First-principles data

Nb<sub>2</sub>MoSi<sub>6</sub> in No. 21, (0 0 1) surface, film thickness 19.6 Å; r²SCAN; work function φ 3.9 eV
CuScAsCl in No. 160, sheet, layer number N = 1; r²SCAN (remark: doubtful); work function φ 3.8 eV